Computed values

## LaMoO₄ [#15]
r2SCAN0 results
magnetic moment per atom: 0.00 μB/atom

## FeCo10B3 [Fm-3m]
DFT (r2SCAN) results
theoretical E_g after H filling: 0.00 eV

## FeNiSi [#62]
DFT (r2SCAN) results
largest site-resolved magnetic moment: 2.32 μB
J_s: 0.00 T
modulus of the electron spin polarization P(E_F): 0.00 %
magnetic energy difference ΔE = E_other − E_FM (lowest-energy other order): -17 meV per magnetic atom

## LaTiRh [#129]
DFT (r2SCAN) results
ΔH_f: -0.58 eV per atom

## CsPrZnTe₃ [#63]
HSE06+D3 results
B (HSE06): 22 GPa
shear modulus calculated with the HSE06 hybrid functional: 14 GPa
E (HSE06): 35 GPa
Debye-averaged speed of sound: 1.753 km s⁻¹
modulus of rigidity for the most compliant shear plane and direction: 6.0 GPa

## Mg₂Fe₂O₅ [#63]
DFT (r2SCAN) results
volume: 9.7 A^3/atom

## Cr2GaC MAX phase [P63/mmc]
DFT (PBEsol) results
remark: the magnetic order is undecided
magnetic moment per atom: 0.00 μB/atom

## Zr5Ir3 [P63/mcm], (10-10) surface
DFT (r2SCAN) results
surface energy σ: 1.92 J m-2

## Fe₃Ga₂ [#166]
DFT (r2SCAN) results
magnetic moment per atom: 1.31 μB/atom

## LiAgO [I4/mmm], (001) surface
DFT (r2SCAN) results
surface energy σ: 0.54 J m-2

## Cs₃BAs₂ [#15]
r2SCAN+rVV10 results
magnetic moment per atom: 0.00 μB/atom

## Y₅Ru₂O₁₂ [#12]
DFT (r2SCAN) results
D_calc: 5.60 g/cm3
ΔE vs. competing phases: -27 meV/atom
atomization energy per atom: 6.55 eV per atom

## MgCdSe2 [P-4m2]
an optimally tuned hybrid (PBE-based, with a spin-orbit correction) results
excess of the minimum direct energy gap over E_g as predicted by the optimally tuned hybrid: 0.00 eV

## SrIr2GaSi [P4/nmm], (101) surface
DFT (r2SCAN) results
vacuum work function: 3.00 eV

## BaSrNiWO6 [F-43m]
r2SCAN+U results
volume: 12.8 A^3/atom

## petedunnite (CaZnSi₂O₆) [#15]
PBE0 results
magnetic moment per atom: 0.00 μB/atom